First-principles data

Crystal	Symmetry	Case	Functional	Remark	Result
amorphous SiC:H dielectric whose H atomic fraction is 42% (represented by Si40C44H60)	-	reaction Si-H + H2 → Si-H + H2 of one molecule with one Si-H bond, at one 1.5 Å bond picked for a low product, with the attacked Si bonded to 1 H and 3 C, and the leaving H to 1 Si, at the transition state	r²SCAN+rVV10	the glass is a bond-switching model; other bonds change too	net atomic charge on the attacked Si (Bader) 2.76 e; q_Bader(leaving H) -0.49 e; partial charge (Bader) on the attacking H of the molecule -0.34 e; Bader charge on the transferred H atom 0.07 e
TiSi2(001) (Strukturbericht C54, clean surface)	-	F atom (bonded to Mo, and to Si of the surface) of intact adsorbed MoF6, coverage 0.64 × 10¹⁴ cm⁻²	r²SCAN+rVV10	the thin slab distorts; the surface is metastable, as it has a lower form; partly dissociated, with a bond stretched by over 18%; at best metastable, as a reacted form is lower; a bond of the surface opens	length of the F–Mo bond 2.25 angstrom; distance from adsorbate F to the bonded surface Si atom 1.72 angstrom; z coordinate relative to the highest non-hydrogen atom of the slab without adsorbate 2.3 angstrom
hydroxylated w-ZnO(0001) with 5.6 bridging OH nm⁻²	-	inhibitor layer of (dimethylamino)trimethylsilane (bound by SiMe3(NMe2) + H* → SiC3H9* + C2H7N), simulation cell cross-section 1.44 nm²	HSE06-D3(BJ)//r²SCAN+rVV10	r2SCAN+rVV10 missed its lab check on layers' densities and losses; this layer may not form	reaction energy per molecule for raising the grafting density from 0 to 0.7 nm⁻² -1.12 eV; reaction energy per molecule for raising the grafting density from 0.7 to 1.4 nm⁻² -1.18 eV; reaction energy per molecule for raising the grafting density from 1.4 to 2.1 nm⁻² -1.25 eV; reaction energy per molecule for raising the grafting density from 2.1 to 2.8 nm⁻² -1.32 eV; reaction energy per molecule for raising the grafting density from 2.8 to 3.5 nm⁻² 0.57 eV
interstitial O in a non-crystalline In-Ga-Zn mixed oxide (In:Ga:Zn = 1:3:2 by moles of metal)	-	at a site where it rests at charge 0 as a peroxide ion, with O bonded to Ga at 1.88 Å, Zn at 2.08 Å, and O bonded to Ga at 1.84 Å, Fermi level at the conduction band minimum, against ½O2	DFT-HSE06	a learned potential made the glass; not checked against measurements, and a related check on crystals missed; a single hole may be bound too weakly; one site in one model	E^f (q = -1) 0.20 eV
gas-phase dissociation MnCp(OH)⁻ → Mn(OH) + Cp⁻	-	-	ωB97M-V//ωB97X-D3(BJ)	not checked against measurements	ΔE_diss(0 K) 1.95 eV
beta-Ga2O3	C2/m	W atom occupying a Ga lattice site, S = 1/2 center of charge +2 and roughly Cs symmetry, on the Ga site coordinated by 6 O at 2.00 Å on average	DFT-HSE06	-	total gallium spin population 0.05 electrons; total oxygen spin population 0.19 electrons; total tungsten spin population 0.76 electrons
bare Cu(111)	-	benzenethiol adsorbed, 0.88 nm² cell	transition-state theory on rev-vdW-DF2//r²SCAN+rVV10	this method missed its lab check on desorption	k_B T² d ln k_des/dT for molecular desorption at 250 °C 0.77 eV; base-10 logarithm of the rate constant for desorption of the intact molecule in s⁻¹ at 150 °C 7.9; base-10 logarithm of the rate constant for desorption of the intact molecule in s⁻¹ at 250 °C 9.7; base-10 logarithm of the rate constant for desorption of the intact molecule in s⁻¹ at 350 °C 10.9; base-10 logarithm of the rate constant for desorption of the intact molecule in s⁻¹ at 450 °C 11.7
(2×1) oxygen-covered W(110) surface (½ ML in threefold sites)	-	reaction HfCl4 → HfCl3* + Cl*, simulation cell cross-section 1.13 nm²	rev-vdW-DF2//r²SCAN+rVV10	not checked against measurements	ΔE_rxn (separated reactants → adsorbed products) -1.89 eV
one Cu atom on a free-standing 1H-MoSe2 monolayer with an Se tetravacancy, two adjacent sites vacant in both the top and bottom faces	-	at its final position after adsorption	r²SCAN+rVV10	-	net atomic charge of Cu from Bader analysis 0.11 e; Cu magnetic moment (Hirshfeld) 0.00 Bohr magnetons; total magnetization 1 Bohr magnetons; nearest-neighbour Cu–Se distance 2.40 angstrom; nearest-neighbour Cu–Mo distance 2.50 angstrom
gaseous SnHI2	-	name: hydridodiiodotin	B2GP-PLYP-D3(BJ)//ωB97X-D3(BJ)	not checked against measurements	IE_v 8.17 eV; adiabatic IE 7.55 eV; adiabatic EA 3.32 eV
Mo	Im-3m	step along [01-1] (that of faces tilted towards (111)) on the (211) surface, unreconstructed, one layer high, from the vicinal (855) surface with terraces 11.7 Å wide	RPBE on rescaled PBEsol geometries	rough, as it depends on the slab's thickness; such dipoles came out smaller than the few measured ones	electric dipole moment of one repeat length of step (positive for work function change ΔΦ < 0) 0.102 D
gaseous Sb4⁻	-	doublet, anion of: tetraantimony	ωB97X-D3(BJ)	-	vibrational wavenumber in the harmonic approximation (mode 1 out of 6, lowest first) 86 cm^-1; vibrational wavenumber in the harmonic approximation (mode 2 out of 6, lowest first) 154 cm^-1; vibrational wavenumber in the harmonic approximation (mode 3 out of 6, lowest first) 184 cm^-1; vibrational wavenumber in the harmonic approximation (mode 4 out of 6, lowest first) 189 cm^-1; vibrational wavenumber in the harmonic approximation (mode 5 out of 6, lowest first) 209 cm^-1; vibrational wavenumber in the harmonic approximation (mode 6 out of 6, lowest first) 267 cm^-1